Calculated properties

harmonic transition-state theory on optB88-vdW//rev-vdW-DF2 predicts that CH3OH* → CH3* + OH* on Mo(111) (remark: the same calculation in rev-vdW-DF2 missed its lab check on barriers) has a log10(k_f/s⁻¹) at 200 °C of 2.9, a log10(k_f/s⁻¹) at 300 °C of 4.5, a log10(k_f/s⁻¹) at 400 °C of 5.6, a log₁₀(k_−1/s⁻¹), reverse step, per site with θ = 1 for each reacting adsorbate, T = 300 °C of -9.4 and a log10 of the reactive sticking probability at 300 °C of -3.7.
harmonic transition-state theory on optB88-vdW//rev-vdW-DF2 gives CHCCHCHCHC* → CHCCH* + CHCHC* on Rh(211) (remark: the same calculation in rev-vdW-DF2 missed its lab check on barriers) a log10(k_f/s⁻¹) at 200 °C of -1.1, a log10(k_f/s⁻¹) at 300 °C of 1.5, a log10(k_f/s⁻¹) at 400 °C of 3.3 and a log₁₀(k_−1/s⁻¹), reverse step, per site with θ = 1 for each reacting adsorbate, T = 300 °C of 1.6.